Calculated properties

Task: estimate the RPBE//rev-vdW-DF2 result for H elimination from Mo((CH<sub>3</sub>)<sub>3</sub>CN)2(N(CH<sub>3</sub>)<sub>2</sub>)2* to Mo((CH<sub>3</sub>)<sub>3</sub>CN)2(CH<sub>3</sub>NCH<sub>2</sub>)(N(CH<sub>3</sub>)<sub>2</sub>)* + H* on the Mo(321) slab precovered by 5.4 CO species per nm² (1.67 nm² surface supercell) (remark: the barrier may be far too high, as the path may not begin at the reactant's lowest pose; the clean surface's value is doubtful).
Answer: transition-state destabilisation relative to the clean surface, both energies referenced to the gas (positive = less stable) 2.56 eV

Q: What does rev-vdW-DF2 give for the reaction Cu(dmap)2* → Cu(CH3N(CH3)CH2C(CH3)O)(dmap)* + H* on Al-terminated θ-CuAl2(001) precovered with 21.9 Cu per nm² (1.83 nm² cell, dmap: 1-dimethylamino-2-propoxide) (remark: this method missed its lab check on clean surfaces' barriers; the layer has a lower arrangement that the search missed; the barrier may be far too high, as the path may not begin at the reactant's lowest pose; the surface itself rearranges; the layer rearranges into a lower form than its reference; the layer is metastable; the clean surface was searched harder than the layer)?
A: The transition-state destabilisation relative to the clean surface, both energies referenced to the gas (positive = less stable) is 0.42 eV.

Q: What does optB88-vdW//rev-vdW-DF2 give for the elementary step SiCl<sub>4</sub>(ads) → SiCl<sub>3</sub>(ads) + Cl(ads) on CO-precovered (5.7 nm⁻²) δ-Ni<sub>2</sub>Si(100) with Ni termination, indexed in the b < a < c setting (1.05 nm² surface supercell) (remark: the same calculation in rev-vdW-DF2 missed its lab check on clean surfaces' barriers; the layer rearranges into a higher form than its reference, and a lower one may exist; it binds differently on the clean surface; the clean surface's value is doubtful)?
A: The transition-state destabilisation relative to the clean surface, both energies referenced to the gas (positive = less stable) is 0.53 eV.

Q: What does r²SCAN+rVV10//rev-vdW-DF2 give for the reaction Ru(acac)2(CO)2* → Ru(acac)(CO)2* + acac* on Ru(0001) precovered with 13.2 Al per nm² (1.59 nm² cell, acac: acetylacetonate) (remark: the same calculation in rev-vdW-DF2 missed its lab check on clean surfaces' barriers; the surface itself rearranges; the search may have missed a lower arrangement of the layer; it binds differently on the clean surface; the clean surface's value is doubtful)?
A: The transition-state destabilisation relative to the clean surface, both energies referenced to the gas (positive = less stable) is -0.12 eV.

Q: What does RPBE//rev-vdW-DF2 give for the reaction Ni(EtCp)2* → Ni(cyclo[C(CHCH3)CHCHCHCH])(EtCp)* + H* on Ni/Si-terminated NiSi(111) precovered with 7.8 Ni per nm² (1.54 nm² surface supercell) (remark: the clean surface was searched harder than the layer; it binds differently on the clean surface)?
A: The transition-state destabilisation relative to the clean surface, both energies referenced to the gas (positive = less stable) is 0.18 eV.

Task: estimate the RPBE//rev-vdW-DF2 result for SiHCl<sub>3</sub>(ads) → SiCl<sub>3</sub>(ads) + H(ads) on Si-terminated IrSi(011), axes b < a < c, at an Ir precoverage of 19.1 nm⁻² (1.57 nm² surface supercell) (remark: it binds differently on the clean surface; further bonds break past the saddle).
Answer: transition-state destabilisation relative to the clean surface, both energies referenced to the gas (positive = less stable) 0.08 eV

Task: estimate the RPBE//rev-vdW-DF2 result for the reaction Ti(N(CH3)2)2Cl2* → Ti(N(CH3)2)Cl2* + N(CH3)2* on Al-terminated Al3Ti(110) precovered with 8.6 Cl per nm² (1.4 nm² surface supercell) (remark: the surface itself rearranges; the program warned about an electronic state; may include a further rebuilding of the surface; the layer is metastable; only an estimate, as no saddle converged; it binds differently on the clean surface).
Answer: transition-state destabilisation relative to the clean surface, both energies referenced to the gas (positive = less stable) 2.98 eV

Task: estimate the rev-vdW-DF2 result for hydrogen loss from adsorbed CH<sub>3</sub>OH (CH<sub>3</sub>OH* → CH<sub>3</sub>O* + H*) on the Rh(111) slab carrying 1.9 preadsorbed C5H4Me groups per nm² (1.57 nm² surface supercell) (remark: this method missed its lab check on clean surfaces' barriers; it binds differently on the clean surface; the clean surface's cell may differ in width).
Answer: transition-state destabilisation relative to the clean surface, both energies referenced to the gas (positive = less stable) -0.06 eV

Task: estimate the r²SCAN+rVV10//rev-vdW-DF2 result for the reaction SiH2I2* → SiH2I* + I* on Si-terminated NbSi2(10-12) precovered with 9.1 Cl per nm² (1.53 nm² cell) (remark: the same calculation in rev-vdW-DF2 missed its lab check on clean surfaces' barriers; the layer has a lower arrangement that the search missed; the surface itself rearranges; counts from the reactant's rearranged layer; the top may be too high, as its layer is in a higher form than the reactant's; the search may have missed a lower arrangement of the layer; may include a further rebuilding of the surface; it binds differently on the clean surface).
Answer: transition-state destabilisation relative to the clean surface, both energies referenced to the gas (positive = less stable) 4.40 eV

Q: What does RPBE//rev-vdW-DF2 give for Ir(hfac)(CO)<sub>2</sub>* → Ir(hfac)(CO)* + CO* on Ir(111) at 15.5 Zn per nm² precoverage (1.61 nm² cell, hfac: hexafluoroacetylacetonate) (remark: it binds differently on the clean surface)?
A: The transition-state destabilisation relative to the clean surface, both energies referenced to the gas (positive = less stable) is 2.43 eV.

Q: What does rev-vdW-DF2 give for the reaction Si3H8* → SiH3SiH2SiH2* + H* on Co/Si-terminated CoSi(100) precovered with 0.6 iPr-dad per nm² (1.56 nm² cell, iPr-dad: 1,4-diisopropyl-1,4-diazabutadiene) (remark: this method missed its lab check on clean surfaces' barriers; the clean surface's value is doubtful; the clean surface's cell may differ in width)?
A: The transition-state destabilisation relative to the clean surface, both energies referenced to the gas (positive = less stable) is 0.10 eV.

Q: What does RPBE//rev-vdW-DF2 give for the reaction Rh(CH2CHCH2)(CO)2* → Rh(CH2CHCH2)(CO)* + CO* on Si-terminated MnP-type RhSi(011) (axes b < a < c) precovered with 12.6 Si per nm² (1.58 nm² cell) (remark: the barrier may be too high, as the path starts above the reactants' lowest state; the search may have missed a lower arrangement of the layer; the clean surface's value is doubtful)?
A: The transition-state destabilisation relative to the clean surface, both energies referenced to the gas (positive = less stable) is 1.22 eV.